- amorphous In-Ga-Zn oxide (In:Ga:Zn = 4:2:3), O atom (bonded to 1 In, 1 Ga and 2 Zn; 2.83 Å from the defect) at an O vacancy (charge +2; the missing O was bonded to 4 In; nearest metals In at 2.3 Å, In at 2.3 Å, In at 2.6 Å, In at 2.6 Å and In at 3.3 Å): r²SCAN (remark: not checked against measurements; a learned potential made the glass; without the cell's charged background, about 0.2 eV higher per unit of positive charge; with the core hole its sign may differ) initial-state O 1s core-level binding energy shift relative to the O average in the defect-free film 0.17 eV, initial-state chemical shift of the O 1s XPS binding energy from the same atom's defect-free value 0.34 eV
- c-CH2CH2CH2CH2CH2 on RhAl(110) with mixed Al/Rh termination: rev-vdW-DF2 (remark: this method missed its lab check) energy of adsorption (negative = exothermic) -0.59 eV, formation energy relative to CH4(g) and H2(g) 2.87 eV
- cyclo-C(CHCH)CHCHCHCH_ads at the Ru(10-11) surface: rev-vdW-DF2 q_ads (Bader) -0.76 e, adsorption-induced work function change at a coverage of one adsorbate per 0.93 nm² -0.91 eV, highest adsorbate normal-mode frequency (harmonic approximation) 3113 cm^-1
- diamond-cubic Ge (space group Fd-3m), substitutional Mn impurity, under the most favourable growth conditions for the dopant, Δμ_Mn = -0.45 eV and Δμ_Ge = 0 eV relative to the elemental phases: r2SCAN with HSE06 band edges (remark: an unsure finite-size correction; not converged with the cell's size; not checked against measurements) formation energy E_f of the defect with charge 0 for a Fermi level at the top of the valence band 1.59 eV
- polar Pca2₁ Hf0.5Zr0.5O2 containing Be on 9.38% of cation sites together with compensating O-site vacancies on 4.69% of O sites, fully relaxed, single Zr15Hf14Be3O61 SQS: HSE (remark: not checked against measurements) computed band-gap energy (counting any defect levels) 5.49 eV
- gas-phase reaction Al(CH3CH(CH3)O)(CH3)2 + Si(NH2)(OSiH3)3 → Al(NHSi(OSiH3)3)(CH3)2 + CH3CH(CH3)OH, second reactant: a molecular model of an amino group on oxide; surface modeled: silicon oxynitride: collision-limit rate theory on r2SCAN-D4//ωB97X-D3(BJ) (remark: not checked against measurements; no saddle was found, and the real rate may be far lower; the pair has a much lower bound form, so the molecule may stay on the site instead; the new group bends back onto the metal, which a surface may not allow) log10 of an upper limit on the rate constant (cm³ molecule⁻¹ s⁻¹) at 100 °C in the high-pressure limit -15.7, log10 of an upper limit on the rate constant (cm³ molecule⁻¹ s⁻¹) at 200 °C in the high-pressure limit -14.7, log10 of an upper limit on the rate constant (cm³ molecule⁻¹ s⁻¹) at 300 °C in the high-pressure limit -14.1, log10 of an upper limit on the rate constant (cm³ molecule⁻¹ s⁻¹) at 400 °C in the high-pressure limit -13.6
- the transition state of the gas-phase ligand exchange Mo((CH3)3CN)2(N(CH3)2)2 + Si2H6 → MoH((CH3)3CN)2(N(CH3)2) + CH3N(CH3)SiH2SiH3, singlet path: ωB97X-D3(BJ) imaginary frequency ν‡ (absolute value) 57 cm^-1, internuclear distance R(Mo–Si) of the additional bond between the two reactant fragments 2.85 angstrom, Mo–Si Mayer BO (additional inter-reactant bond) 0.22, Hirshfeld fragment charge (first reactant) 0.24 e
- gaseous ZnH(OtBu): PBE0-D3(BJ) permanent dipole moment 0.95 D, E_HOMO -7.31 eV, computed ΔE_HOMO-LUMO 6.85 eV, zero-point correction 345.8 kJ mol⁻¹, absolute entropy at 298 K (standard state) 374 J/(mol K), harmonic frequency of the strongest IR band 1230 cm^-1
- α-cristobalite SiO2(101) with 4.9 single silanols per nm², reaction O-Hf(NEt2)3* → O-Hf(NEt2)(NEtCHMe)* + HNEt2 (hydrogen transfer between ligands; following O-H* + Hf(NEt2)4 → O-Hf(NEt2)3* + HNEt2; the grafted Hf is bonded to one O and one OH of the surface), 1.63 nm² cell: r2SCAN+rVV10 zero-point energy correction to the activation energy -0.14 eV
- RuH2(PF3)2(a) → RuH(PF3)2(a) + H(a) on the Al-terminated (100) face of RuAl: r2SCAN+rVV10//rev-vdW-DF2 (remark: the same calculation in rev-vdW-DF2 missed its lab check) Ea from the adsorbed reactant 1.38 eV
- vapor-phase SiH2Cl2 addition to MoO2F2 producing MoO(SiH2ClO)ClF2: ωB97M-V//ωB97X-D3(BJ) (remark: not checked against measurements) 298 K reaction enthalpy -46.6 kJ mol⁻¹, free enthalpy of reaction ΔrG at 100 °C and 1 bar 16.7 kJ mol⁻¹, free enthalpy of reaction ΔrG at 200 °C and 1 bar 34.6 kJ mol⁻¹, free enthalpy of reaction ΔrG at 300 °C and 1 bar 52.4 kJ mol⁻¹, free enthalpy of reaction ΔrG at 400 °C and 1 bar 70.1 kJ mol⁻¹
- 2×1-reconstructed Si(100) with both atoms of each dimer terminated by one H apiece, reaction [C4H9O3P]H* + Ru(EtCp)2 → [C4H9O3P]Ru(EtCp)* + EtCpH (Ru(EtCp)2 = bis(ethylcyclopentadienyl)ruthenium) at a full inhibitor layer of butylphosphonic acid (bound by BuPO3H2 + H* → PC4H10O3* + H2; 5.1 per nm²), less one molecule per cell,, in-plane cell area 1.18 nm², pressure of the gas 10 Pa: transition-state theory on rev-vdW-DF2//r2SCAN+rVV10 (remark: not checked against measurements; a higher saddle may lie on the way; with estimated vibrations) activation energy of the reaction from the adsorbed state, from the local Arrhenius slope at 250 °C 4.08 eV, log10 k_fwd (k_fwd in s⁻¹, adsorbed reactant) at 250 °C -28.3, base-10 logarithm of the reverse rate coefficient in s⁻¹ at 250 °C -1.3, log10 of the reaction probability at 250 °C -41.1
- gaseous H2CN, name: methaniminyl radical: binary-encounter-Bethe (BEB) theory on Hartree-Fock orbitals with an ωB97M-V threshold (remark: not checked against measurements) electron energy at which the ionization cross section peaks 82 eV
- bare molybdenum(110), Mo(CO)6 adsorbed on a full inhibitor layer of pyridine (bound by pyridine → C5H4N* + ½ H2; 4.6 per nm²), slab cell with a surface area of 1.54 nm²: optB88-vdW//r2SCAN+rVV10 (remark: not checked against measurements) molecular adsorption energy, E(surface + molecule) − E(surface) − E(molecule) -0.57 eV
- gaseous MoFCl5, name: pentachlorofluoromolybdenum: PBE0-D3(BJ)//ωB97X-D3(BJ) (remark: not checked against measurements) vertical ionization potential 10.88 eV, first adiabatic ionization energy 10.04 eV, vertical electron affinity EA_v 4.49 eV, EA_adiab 4.74 eV, vertical electron detachment energy of the anion 4.85 eV
- short-circuited TiN(111)/GaN(0001)/TiN(111) capacitor with a wurtzite film and Ti-terminated electrodes, sharp-interface monodomain model, 8 cation planes, TiN (NaCl prototype, Fm-3m) strained to the film's in-plane cell: r2SCAN+rVV10 (remark: not checked against measurements) algebraically smaller principal strain of the electrode made commensurate with the film (compression negative) 6.6 %, maximum principal strain of the electrode matched to the film (tensile positive) 6.6 %
- gaseous AlCl2F, 10 Pa in 100 Pa of N2: unimolecular rate theory on ωB97M(2)//PBE0-D3(BJ) (remark: the same calculation in ωB97M-V missed its lab check on main-group rates) upper bound on the total one-step unimolecular decomposition rate constant, as log10(k/s⁻¹), at 100 °C -52.6, upper bound on the total one-step unimolecular decomposition rate constant, as log10(k/s⁻¹), at 200 °C -38.7, upper bound on the total one-step unimolecular decomposition rate constant, as log10(k/s⁻¹), at 300 °C -29.8, upper bound on the total one-step unimolecular decomposition rate constant, as log10(k/s⁻¹), at 400 °C -23.5
- the gas-phase dissociation TiCl2(OH)2 → TiCl2(OH) + OH: CCSD(T)//ωB97X-D3(BJ) (remark: not checked against measurements; some of this molecule's thresholds have a large triples correction) D_0 4.51 eV
- interstitial H near the Si(001)/Si4O5N2 interface, interface 2, 0.5 Å deep in Si, 1 bonded N neighbours when charged +1, 1 bonded Si when charged -1: TASK (remark: one site in one model; a metastable level in HSE06; its depth differs with its charge; the same calculation in HSE06 missed its lab check) defect level (+1/0) above EV of silicon 0.90 eV
- the aqueous cleavage of the Si-F bond of SiH(SiH3)2-F (a cluster model of silicon after a halogen's etch) by water, 3 further explicit waters, in pure water, associative path: ωB97M-V/SMD//B3LYP-D4 (remark: this method missed its lab check) activation free energy at 25 °C (largest rise from the reactants or any earlier minimum) 68.8 kJ mol⁻¹, common logarithm of the transition-state theory (TST) rate per bond per second in pure water at 25 °C 0.7
- gaseous BaS, name: barium monosulfide: PBE0-D3(BJ)//ωB97X-D3(BJ) (remark: not checked against measurements) vertical ionization potential 6.64 eV, first adiabatic ionization energy 6.39 eV, vertical electron affinity EA_v 0.78 eV, EA_adiab 0.85 eV, vertical electron detachment energy of the anion 0.86 eV
- R3m InGaZnO4 with 11.1% of the Ga atoms replaced by Ti (1.4×10²¹ cm⁻³), crystalline, Ga and Zn in distinct layers, ordered neutral dopants, lattice constants fixed at pristine r2SCAN values, SOC neglected: r²SCAN (remark: the same calculation in HSE06 missed its lab check) EF − EV 3.122 eV, doping-induced increase in optical bandgap 1.385 eV, electron optical mass 0.559 m_e, bare free-carrier plasmon energy 1.83 eV
- aqueous conversion of [Zn(C2H8N2)(H2O)4]²⁺ (octahedral, singlet, ligand bound by 2 amine N) to [Zn(C2H8N2)(H2O)2]²⁺ (tetrahedral, singlet, ligand bound by 2 amine N), balanced by liquid water; ligand, in any protonation state: ethylenediamine: r2SCAN-D4/SMD//B3LYP-D4 with no outer waters (remark: not checked against measurements) standard Gibbs energy change at 25 °C 19.8 kJ mol⁻¹
- gas-phase dissociative electron attachment e⁻ + TaCl4(OMe) → TaCl3(OMe) + Cl⁻: B2GP-PLYP-D3(BJ)//ωB97X-D3(BJ) (remark: not checked against measurements) thermodynamic energy threshold E_thr at 0 K 0.51 eV
- SiF4 on chlorinated m-HfO2(-111) with 2.3 on-top and 6.9 bridge-bonded Cl per nm², adsorbed as the whole molecule, 0.76 per square nanometre: r2SCAN+rVV10 minimum nonbonded Si(ads)···Cl(surf) distance 3.51 angstrom, largest change in Si-F bond length on adsorption 0.007 angstrom
- polar dissociation of an isolated MoOCl molecule to MoO⁺ and Cl⁻ by electron impact: ωB97M-V//ωB97X-D3(BJ) (remark: not checked against measurements; a ground state's spin is unsure) thermodynamic energy threshold E_thr at 0 K 8.69 eV
- gas-phase conversion of PtCl2(CO)2 to Pt(SiH3)Cl(CO)2 via silylation by Si2H6 with release of SiH3Cl: transition-state theory with Eckart tunneling on PBE0-D3(BJ)//ωB97X-D3(BJ) (remark: not checked against measurements; a far lower saddle may exist) decadic logarithm of the reaction rate constant in cm³ per molecule per second at 100 °C in the high-pressure limit -29.9, decadic logarithm of the reaction rate constant in cm³ per molecule per second at 200 °C in the high-pressure limit -26.7, decadic logarithm of the reaction rate constant in cm³ per molecule per second at 300 °C in the high-pressure limit -24.5, decadic logarithm of the reaction rate constant in cm³ per molecule per second at 400 °C in the high-pressure limit -23.0
- pristine TiN(100), reaction MoOF4 → MoOF3* + F* at a full inhibitor layer of bis(dimethylamino)dimethylsilane (bound by SiMe2(NMe2)2 → SiC4H12N* + C2H6N*; 1.1 per nm²), slab cell with a surface area of 1.78 nm²: rev-vdW-DF2//r2SCAN+rVV10 (remark: not checked against measurements; its electronic state is in doubt) ETS relative to the separated reactants -2.93 eV, energy barrier with respect to the adsorbed state 1.24 eV, ΔETS = ETS(with inhibitor) − ETS(without inhibitor), best site on each surface 0.31 eV, E(adsorbed products) − E(separated reactants) -3.88 eV
- rock salt Al0.75Sc0.25N with Ca on 2.08% of the cation sites and Hf on 2.08% of the cation sites, stress-free, one quasi-random Al34Sc12HfCaN48 cell: r2SCAN+rVV10 ECN(Hf) 5.9, average bond distance of Hf to its bonded neighbors 2.134 angstrom, ECN(N) 5.8, average bond distance of N to its bonded neighbors 2.089 angstrom
- interstitial F at the (114)[1-10] symmetric tilt grain boundary in C11b MoSi2, one segregated atom for every 0.81 nm² of boundary: r²SCAN (remark: not checked against measurements; the host has moments that may be an artifact; the fracture surfaces are metastable) Rice-Wang change in cleavage work per impurity atom (negative when embrittling), impurity left in place on cleavage -2.73 eV, change in the Griffith work of interfacial separation due to the solute (solute left at the site where cleavage finds it) -0.54 J/m^2, interstitial free-surface segregation energy relative to bulk MoSi2, solute left where the cleavage places it (negative when bound) -6.16 eV
- pair of neutral C and Tl atoms in vacuum, lowest-energy electronic solution found: scalar-relativistic r2SCAN ε_HOMO(R = 1.1 Å) -5.53 eV, ε_HOMO(R = 1.2 Å) -5.55 eV, ε_HOMO(R = 1.3 Å) -5.51 eV, ε_HOMO(R = 1.4 Å) -5.40 eV, ε_HOMO(R = 1.5 Å) -5.25 eV, ε_HOMO(R = 1.6 Å) -5.08 eV
- O-deficient, Nd-doped monoclinic ZrO2 (P21/c), 12.5% of cation sites holding Nd and 3.12% of O sites empty for charge neutrality, fully relaxed, single Zr28Nd4O62 SQS: r²SCAN (remark: not checked against measurements; the polar phase is strongly distorted) energy referenced to the polar Pca21 structure -12.3 meV per formula unit